Calculated properties

Q: What does r2SCAN+rVV10 give for the reaction As-As + H2 → As-H + H-As of one molecule with one As-As bond in non-crystalline As2Se3 (at one 2.51 Å bond picked for a low transition state and as typical, with the attacked As bonded to 1 Se and 2 As, and the leaving As to 2 Se and 1 As at angles of 89° and 107° to the bond) (remark: a learned potential made the glass)?
A: The ZPE correction to the energy of the unreacted molecule next to the bond (relative to the free gas and bare glass) is 0.08 eV and the ΔZPE of reaction (vs. free molecule + bare glass) is 0.14 eV.

Task: estimate the r2SCAN+rVV10 result for the reaction In-O + H2S → In-SH + H-O of one molecule with one In-O bond in non-crystalline InGaZnO4 (for one 2.12 Å In–O linkage taken as typical, its attacked In having 5 bonds to O and its outgoing O bridging 4 In at 90°, 99° and 117° to the linkage) (remark: a learned potential made the glass; other bonds change too).
Answer: ZPE correction to the energy of the unreacted molecule next to the bond (relative to the free gas and bare glass) 0.16 eV

Task: estimate the r2SCAN+rVV10 result for the reaction Se-Se + HBr → Se-Br + H-Se of one molecule with one Se-Se bond in non-crystalline GeSe2 (at one 2.41 Å bond picked for a low transition state, with the attacked Se bonded to 1 Ge and 1 Se, and the leaving Se to 1 Ge and 1 Se at an angle of 86° to the bond) (remark: a learned potential made the glass).
Answer: ZPE correction to the energy of the unreacted molecule next to the bond (relative to the free gas and bare glass) 0.03 eV, change in zero-point energy from the isolated gas molecule and empty glass to the transition state 0.03 eV and ΔZPE of reaction (vs. free molecule + bare glass) 0.05 eV

Q: What does r2SCAN+rVV10 give for the reaction Ta-N + H2S → Ta-SH + H-N of one molecule with one Ta-N bond in non-crystalline Ta3N5 (for one 2.09 Å Ta–N linkage taken as typical, its attacked Ta having 5 bonds to N and its outgoing N bridging 4 Ta at 97°, 99° and 148° to the linkage) (remark: a learned potential made the glass; other bonds change too)?
A: The ZPE correction to the energy of the unreacted molecule next to the bond (relative to the free gas and bare glass) is 0.13 eV.